TlAsF6 [R-3] by r2SCAN+rVV10 => magnetic moment 0.0 μB per atom
V3S4 [C2/m] by r²SCAN => magnetic moment 0.0 μB per atom
Ga2Rh2Sr [Fddd] by r²SCAN => magnetic moment 0.0 μB per atom
Li4GeO4 [Cmcm] by r²SCAN => magnetic moment 0.0 μB per atom
rock salt ZrSe by r²SCAN => magnetic moment 0.0 μB per atom
Ru2Pa [Cmmm] by r²SCAN => magnetic moment 0.0 μB per atom
Ca2Co2GeN [Immm] by r²SCAN => magnetic moment 0.0 μB per atom
orthorhombic TiBaO3 by r²SCAN => magnetic moment 0.0 μB per atom
Ac5Pt2O12 [C2/m] by r²SCAN (remark: the magnetic order is undecided) => magnetic moment 0.1 μB per atom
thortveitite-type In2Ge2O7 [C2/m] by r²SCAN => magnetic moment 0.0 μB per atom
Cr4AlSe8 [F-43m] by r²SCAN => magnetic moment 0.8 μB per atom
Nb3Te4S2 [C2/m] by r2SCAN+rVV10 => magnetic moment 0.0 μB per atom
CrVNb [Imma] by r²SCAN (remark: the magnetic order is undecided) => magnetic moment 0.0 μB per atom
Y13Gd3O24 [P1] by r²SCAN (remark: the magnetic order is undecided) => magnetic moment 0.2 μB per atom
SrAg2GeS4 [I222] by r²SCAN => magnetic moment 0.0 μB per atom
Na3Cu2FeO6 [C2/m] by r2SCAN+U => magnetic moment 0.0 μB per atom